| formula | space group | system | method | E$_{bind}$ for E$_{F}$ at midgap (positive = bound) [eV] | E$_{bind}$ for E$_{F}$ at the CBM (positive = bound) [eV] |
|---|---|---|---|---|---|
| monoclinic HfO2 | P21/c | Ba on Hf's site next to Ti on Hf's site | HSE06 | 0.79 | -0.34 |